First-principles data

formula, symmetry, functional, remark, net spin moment [μB per atom]
TiCoAs, "Pnma, No. 62", r2SCAN meta-GGA, -, 0.00
La2Rh6P, Fm-3m, r2SCAN meta-GGA, the magnetic order is undecided, 0.09
CaPdAl, Pbcm, r2SCAN meta-GGA, -, 0.00
YFeSi, "P4/nmm, No. 129", r2SCAN+rVV10, -, 0.99
V12Al3C8, "P63/mcm, No. 193", DFT (PBEsol), -, 0.00
La2Ni2Cd, "Cmmm, No. 65", r2SCAN+rVV10, -, 0.00
Y5Ge4, Pnma, DFT (PBEsol), -, 0.00
PrPa2O6, "Immm, No. 71", r2SCAN meta-GGA, 4f moments left out, 0.11